{"formula": "C₄H₃Cl₂NS", "sg": "P2₁/c", "case": "at p = 1.5 GPa", "xc": "r²SCAN+D3(BJ)", "mean electron mass [electron masses]": 1.56}
{"formula": "SnH₂F₂", "sg": "C2/c", "xc": "DD-RSH-CAM", "calculated smallest direct gap [eV]": 8.755}
{"formula": "MnSe₂ (manganese selenide)", "sg": "P3̄m1", "case": "uud state", "xc": "MGGAC", "net moment [μB per atom]": 0.34, "experimental value": "MnSe2 (P-3m1): saturation moment per atom 1.3 μB (monolayer, film, approximate, MBE-grown on GaSe-seeded GaAs)"}
{"formula": "Pb₃ZnS₄ (lead zinc sulfide)", "sg": "Pmn2₁", "xc": "DFT-HSE06", "density [g/cm³]": 6.614, "mean distance to the nearest neighbour [Å]": 2.562, "lattice constant a [Å]": 11.26, "lattice constant b [Å]": 6.029, "lattice constant c [Å]": 6.032, "mean distance from the Zn site to its 6 nearest neighbours [Å]": 2.851}
{"formula": "WPo3Se8", "sg": "R-3m", "xc": "DFT-HSE06", "remark": "doubtful: it includes the strain energy of another functional's geometry", "energy of formation [eV per atom]": -0.07}
{"formula": "Ti₈Sn intermetallic", "sg": "I4/mmm", "xc": "PET-MAD-S 1.6 (machine-learned potential)", "elastic constant C44 [GPa]": 77.32, "Poisson's ratio (Hill average)": 0.291, "longitudinal speed of sound in a polycrystal [km/s]": 5.585, "transverse speed of sound in a polycrystal [km/s]": 3.032, "elastic Debye temperature [K]": 386.0}
{"formula": "Ni₂AgS₄ (nickel silver sulfide)", "sg": "P2/m", "case": "under biaxial strain of -2.4% in the (001) plane, other dimensions fixed", "xc": "DFT-r2SCAN", "mean distance to the nearest neighbour [Å]": 2.246, "shortest distance from Ag to its first shell of neighbours [Å]": 2.431, "longest distance from Ag to its first shell of neighbours [Å]": 2.515}
{"formula": "CaIn₂BaCl₆ (calcium indium barium chloride)", "sg": "R3", "xc": "DFT-PBEsol", "volume [Å³ per atom]": 32.5}
{"formula": "MgHgZn₂TeSe₃", "sg": "Cm", "case": "under biaxial strain of +3% in the (001) plane, other dimensions fixed", "xc": "DFT-HSE06", "calculated band gap [eV]": 1.57}
{"formula": "S", "sg": "P3₂21", "xc": "G0W0+BSE", "binding energy of the lowest direct exciton [eV]": 0.772, "energy of the lowest bright exciton [eV]": 3.233, "refractive index at 589 nm with excitons": 2.492, "experimental value": "S (amorphous): refractive index 1.998 (at 589 nm, 298 K)"}
{"formula": "YZrPt₆ intermetallic", "sg": "P4/mmm", "xc": "DFT-HSE06", "volume [Å³ per atom]": 16.6}
{"formula": "ScPt₂Zn intermetallic", "sg": "Fm3̄m", "xc": "HSE12s", "volume [Å³ per atom]": 16.0}
{"formula": "Co3Sn2AgIn2", "sg": "R3m", "case": "on the lattice of Co3Ni2AgIn2", "xc": "r²SCAN+rVV10", "density of states within about 0.2 eV of the Fermi level [states/eV per atom]": 0.518, "spin polarisation near the Fermi level [%]": -35.39, "largest spin moment on one atom [μB]": 0.980}
{"formula": "Cd₃Hg₂Se₂Te₃", "sg": "Cm", "xc": "DFT-r2SCAN", "lattice constant a [Å]": 7.852, "lattice constant b [Å]": 4.533, "lattice constant c [Å]": 18.64, "density [g/cm³]": 6.468, "mean distance to the nearest neighbour [Å]": 2.744, "β of the conventional cell [°]": 98.08}
{"formula": "Co₃Si (cobalt silicide)", "sg": "P6₃/mmc", "case": "+1% uniaxial deformation along [0001]", "xc": "DFT-HSE06", "calculated band gap [eV]": 0.00, "experimental value": "unstrained Co3Si (phase not stated): band gap 0 eV (metallic, no gap)"}
{"formula": "In₄Ta₂O₁₁ (indium tantalum oxide)", "sg": "P1̄", "xc": "SevenNet-0 (machine-learned potential)", "shear modulus (Hill average) [GPa]": 46.63, "Young's modulus (Hill average) [GPa]": 120.8, "Poisson's ratio (Hill average)": 0.295, "longitudinal speed of sound in a polycrystal [km/s]": 4.655, "transverse speed of sound in a polycrystal [km/s]": 2.508, "elastic Debye temperature [K]": 353.2}